Cr2MnSb3 (P63/mcm)
functional: r²SCAN
largest atomic magnetic moment: 3.84 μB
saturation magnetic polarisation J_s: 0.92 T
Fermi-level spin polarization magnitude: 59 %
energy by which FM order is favored over the best competing order: 33 meV per magnetic atom

La2NiRuO6 (R-3)
functional: r2SCAN+U
largest atomic magnetic moment: 1.66 μB
saturation magnetic polarisation J_s: 0.00 T
energy by which FM order is favored over the best competing order: -16 meV per magnetic atom

Cs4IO6(IO3)2 (R-3m)
functional: r²SCAN
remark: the magnetic order is undecided
largest atomic magnetic moment: 0.40 μB
saturation magnetic polarisation J_s: 0.09 T
Fermi-level spin polarization magnitude: 100 %
energy by which FM order is favored over the best competing order: 1 meV per magnetic atom

KCr3V2S8 (C2/m)
functional: r²SCAN
remark: the magnetic order is undecided
largest atomic magnetic moment: 2.76 μB
saturation magnetic polarisation J_s: 0.31 T
Fermi-level spin polarization magnitude: 100 %
energy by which FM order is favored over the best competing order: -21 meV per magnetic atom

V2SiO4 (Pnma)
functional: r2SCAN+U
remark: the magnetic order is undecided
largest atomic magnetic moment: 2.27 μB
saturation magnetic polarisation J_s: 0.00 T
energy by which FM order is favored over the best competing order: -67 meV per magnetic atom

UOs3Si2 (P6/mmm)
functional: r²SCAN
remark: the magnetic order is undecided
largest atomic magnetic moment: 2.13 μB
saturation magnetic polarisation J_s: 0.20 T
Fermi-level spin polarization magnitude: 24 %
energy by which FM order is favored over the best competing order: 3 meV per magnetic atom

YFe(BO3)2 (R-3)
functional: r2SCAN+U
largest atomic magnetic moment: 4.09 μB
saturation magnetic polarisation J_s: 0.00 T
energy by which FM order is favored over the best competing order: -5 meV per magnetic atom

Ba2Ag2FeO2Se2 (I4/mmm)
functional: r²SCAN
largest atomic magnetic moment: 3.35 μB
saturation magnetic polarisation J_s: 0.00 T
energy by which FM order is favored over the best competing order: -119 meV per magnetic atom